First-principles data

[optB88-vdW] 1T-titanium ditelluride, point defect Co_{Ti}, substitution level 1/9 (remark: doubtful: it includes the strain energy of another functional's geometry): ΔE_sub = 2.18 eV
[LDA] InGa3P3Sb [#6], point defect Cd_{In}, substitution level 1/4 (remark: doubtful): ΔE_sub = 0.61 eV
[r2SCAN] Ga4Al3Sb7 [#146], point defect Zn_{Ga} (site 2 of 2), substitution level 1/8: ΔE_sub = 0.61 eV
[MACE-MPA-0 (machine-learned potential)] TaNbMo2C2 [P3m1], Zr substituting for Ta, 1 in 4: ΔE_sub = 0.02 eV
[PET-MAD-S 1.6 (machine-learned potential)] Ti5Sn3 [#193], point defect Pb_{Ti} (8-fold site), substitution level 1/20: ΔE_sub = 2.91 eV
[PET-OMAD-S+D3(BJ) (machine-learned potential)] Sn2Ge2Si3 [#8], point defect B_{Si} (site 4 of 6), substitution level 1/18: ΔE_sub = 0.87 eV
[PET-OMat-S (machine-learned potential)] Au4Cu3Zn [#12], point defect Cd_{Cu} (next to 8 Au and 4 Zn), substitution level 1/12: ΔE_sub = 0.10 eV
[HSE06] fluorite-type PtSn2 [#225], point defect Pb_{Sn}, substitution level 1/16: ΔE_sub = 0.41 eV